When Mn at the Ta position in Zn₃Ta (P4/mmm, no. 123) (on 1 of 8 sublattice sites) is calculated with r2SCAN, the electronic density of states near the Fermi level (within about 0.4 eV) is 0.256 states/eV per atom, the electron spin polarization in an energy window around EF is 2.28 %, the net spin magnetization integrated over the cell is 3.576 μB and the largest single-site spin moment (m_max) is 3.560 μB. We ran HSE06 on the (110) surface of half-Heusler MgPdSb (F-43m) (6.6 Å film) and found that its electronic density of states near the Fermi level (within about 0.2 eV) is 0.583 states/eV per atom. When Li₈Te₃SeO₁₆ (P2, no. 3) is calculated with SCAN, the V/N is 10.5 Å3/atom. We ran LDA on PbAl₂La₂Ge₃ (P3m1, no. 156) and found that its electronic density of states near the Fermi level (within about 0.4 eV) is 0.454 states/eV per atom and its alloy formation enthalpy from the P3̄m1 parent compounds LaAlGe₂ and LaAlPb₂ is 40.29 meV/atom.